Simulation summary

[RPBE ΔSCF on r2SCAN+rVV10 geometries] bare Co(0001) surface, surface Co atom (bonded to H and 9 Co, and to Si of the adsorbate; 0.1 Å above the adsorbate-free surface's top heavy atom; one of 3 alike) beside reacted SiH4 (split into SiH3 (on Co) and H (on Co)), surface coverage 1.19 nm⁻² (remark: its lab check passed, but had no case like this; its calibration, in a metal, may not carry over; other products may be lower; about the mean of a spin-split line): BE(Co 2p3/2) relative to the Fermi edge with single-line experimental calibration = 778.32 eV
[r2SCAN ΔSCF on r2SCAN+rVV10 geometries] (111)-oriented CoSi2 with a bare surface ending in the atomic planes Si, Co, Si, surface Co atom (bonded to 7 Si, and to 2 C of the adsorbate; 0.4 Å below the adsorbate-free surface's top heavy atom; one of 3 alike) beside intact adsorbed benzene, surface coverage 0.91 nm⁻² (remark: its lab check passed, but had no case like this; its calibration, in a metal, may not carry over): BE(Co 2p3/2) relative to the Fermi edge with single-line experimental calibration = 778.66 eV